Calculated properties

DFT (PBEsol) predicts that a neutral O vacancy (site 2 of 2) in triclinic Ca2Mn2O2SSe in P1, No. 1 (32-atom host supercell) (remark: doubtful: it relaxed to a cell whose proportions differ from the given one's by over 8%) has a total spin magnetic moment of the cell of 0.000 μB and a maximum site-projected spin moment of 3.619 μB.